DFT results

cubic KBaHgAs (F-43m) / PBEsol / ΔH_f: -0.61 eV per atom
rhombohedral Pb4CdSTe4 (R-3m) / PBEsol / ΔH_f: -0.38 eV per atom
SnSi4Ge3C2 (Imm2) / HSE06 / ΔH_f: 0.32 eV per atom
trigonal Co2Zn2Ge (P-3m1) / HSE06 / ΔH_f: 0.21 eV per atom